Simulation summary

- CoRh3 in Imm2: r2SCAN electric field gradient (EFG) Vzz at cobalt nuclei -0.99 ×10²¹ V/m², cobalt electric field gradient (EFG) asymmetry parameter 0.56, Co quadrupolar coupling constant CQ (absolute value) 10.1 MHz, Co NQR frequency ν_NQR (highest line) 2.08 MHz
- CeAgAsO in P4/nmm: r2SCAN electric field gradient (EFG) Vzz at oxygen nuclei 0.27 ×10²¹ V/m², oxygen electric field gradient (EFG) asymmetry parameter 0.00, O quadrupolar coupling constant CQ (absolute value) 0.170 MHz, O NQR frequency ν_NQR (highest line) 0.051 MHz